| Compound | Space group | System | Theory | Remark | Result |
|---|---|---|---|---|---|
| Zr at the coincidence interface of Mo(110) with bcc Ta(110) | - | one solute atom per 0.63 nm², matched at 9:8 surface cells, rotated by 19.5°, Ta strained by 1.1% and 1.1% | PBEsol | not checked against measurements; an idealized interface, with no sites tried inside the Ta; an atom of the conductor has entered the other material | segregation energy from a substitutional site in bulk Mo (negative if bound) (most stable site) 0.11 eV |
| hydroxylated bixbyite-type In2O3(111), 3.4 bridging OH/nm² | - | etch step *In + *OH + HF(g) + HF(g) → *In-F + HF(g) + H2O(g) (HF turning OH into H2O, with a second HF as the proton's relay), 1.78 nm² surface cell | r2SCAN+rVV10 | the saddle covers only a later part of the step; the saddle may be that of another motion | O-In distance at the transition state (a bond that the reaction breaks, longer of two) 4.22 Å; lower bound on the transition state's imaginary frequency 249 cm-1 |
| rhodium silicide (RhSi) | Pnma | freestanding 1.28-nm-thick (001)-oriented thin film, 16 atomic planes, both surfaces ending in Si 0.93 Å above the adjacent Rh plane as cut, current in the [010] direction at 300 K, from atomic-sphere projections | r²SCAN | - | share of the ballistic conductance (layer 1 from the top, Si) 3.9 %; share of the ballistic conductance (layer 2 from the top, Rh) 9.1 %; share of the ballistic conductance (layer 3 from the top, Rh) 12.4 %; share of the ballistic conductance (layer 4 from the top, Si) 1.6 %; share of the ballistic conductance (layer 5 from the top, Si) 1.6 %; share of the ballistic conductance (layer 6 from the top, Rh) 9.8 % |
| gaseous Si(NH2)2 | - | name: diamidosilicon | binary-encounter-Bethe (BEB) theory on Hartree-Fock orbitals with an ωB97M-V threshold | this method missed its lab check | peak total electron-impact ionization cross section 8.48 Å² |
| second intermediate in the aqueous cleavage of the Si-Si bond of SiH3-SiH3 (a cluster model of silicon) by OH⁻ | - | 4 further explicit waters, etchant at 1 mol/L, associative path; at this point: with the bond broken and a new group on the center | B3LYP-D4/C-PCM | - | Si-Si distance (bond to the leaving group) 4.278 Å; Si-O distance (new bond) 1.658 Å; angle between the new bond and the bond to the leaving group 41 degrees |
| amorphous In-Ga oxide (In:Ga = 3:1) | - | O atom (neighbours Ga at 1.96 Å (which has 4 O), Ga at 1.97 Å (4 O), In at 2.17 Å (4 O); 2.24 Å from the defect) at an O vacancy (charge +2; the missing O was bonded to 3 In and 1 Ga; nearest metals Ga at 2.0 Å, In at 2.3 Å, In at 2.7 Å, In at 2.8 Å and In at 3.1 Å), 1 eV broadening, energy scale calibrated to ZnO's measured peak | r2SCAN with a full core hole | such values missed their lab check; a learned potential made the glass | onset of the O K-edge absorption (where the cross-section reaches 0.25 Mb) 531.94 eV; centroid of the O K-edge absorption (over 528 to 548 eV) 538.17 eV; peak energy of the O K-edge absorption (1st of 3 peaks) 533.4 eV; peak energy of the O K-edge absorption (2nd of 3 peaks) 536.2 eV; peak energy of the O K-edge absorption (3rd of 3 peaks) 541.1 eV |
| amorphous In-Ga oxide (In:Ga = 1:5) | - | O atom (bonded to 3 Ga; 3.09 Å from the defect) at an O vacancy holding one H (charge -1; as H on metal; the missing O was bonded to 4 Ga; nearest metals Ga at 1.4 Å, Ga at 1.8 Å, Ga at 2.3 Å, Ga at 2.5 Å and Ga at 3.3 Å) | HSE06 on r2SCAN geometries | such values missed their lab check; a learned potential made the glass; it may ionize in a larger cell; metals trap two of the electrons, and in HSE06 such forms are almost never as stable as charge +1 | quadrupole coupling C_Q of ¹⁷O 4.62 MHz |
| GaAs | F-43m | C on Ga's site at the As core of the perfect 60° dislocation, Burgers vector 1/2⟨110⟩, line along ⟨110⟩, glide plane (111), core structure: glide set, with a 5/7 ring and a single period, one defect per 16.0 Å of line | HSE06 on r2SCAN geometries | not checked against measurements | most stable charge state (at the core, Fermi level at mid-gap) 1 e; most stable charge state (in the bulk, Fermi level at mid-gap) 1 e; transition level above the bulk valence band (+1/0, in the bulk) 1.20 eV; transition level above the bulk valence band (0/-1, in the bulk) 1.21 eV |
| initially clean Mo(110) with 3.6 N atoms added per nm² | - | recoil ejection of Mo from the surface, θ = 0° kick along the outward normal to Mo, 11.49 eV, anchored by 10 Mo-Mo and 1 Mo-N bonds, 1.08 Å below the highest atom, 0.84 nm² cell, 0 K, single trajectory | r2SCAN molecular dynamics | - | greatest force pulling the Mo back 3.76 eV/Å; rise of the Mo at the greatest force 0.50 Å; angle of its flight from the normal (as the Mo comes clear) 51 degrees; kinetic energy of its lateral motion (as the Mo comes clear) 0.53 eV; kinetic energy of the slab (as the Mo comes clear) 1.74 eV; largest displacement in the slab (as the Mo comes clear) 1.42 Å |
| surface reaction cyclo[CCH2CH2CHCCHCH2CH](ads) → cyclo[CCHCH2CHCCHCH2CH](ads) + H(ads) on Pt(111) | - | - | RPBE//rev-vdW-DF2 | - | activation barrier from the adsorbed reactant 0.93 eV |
| polar Pca2₁ HfO2 containing Ca on 6.25% of cation sites together with compensating O-site vacancies on 3.12% of O sites | - | (111) layer under equibiaxial strain of 0%, one Hf30Ca2O62 special quasi-random cell, domain-wall-free polarization reversal through the tetragonal phase | r2SCAN+rVV10 | the tetragonal structure is distorted | mean travel of the anions relative to the cations 0.495 Å; effective charge of an anion over its travel -1.95 e |
| (110) NiF2 | - | reaction Ni(Me2amd)* + F* → Ni vacancy + NiF(Me2amd)(g) (Me2amd = N,N'-dimethylacetamidinate) at a top Ni atom (originally bonded to 5 F), 1.20 nm² surface cell | ωB97M-V//r2SCAN+rVV10 | not checked against measurements | desorption energy of the etch product 6.10 eV |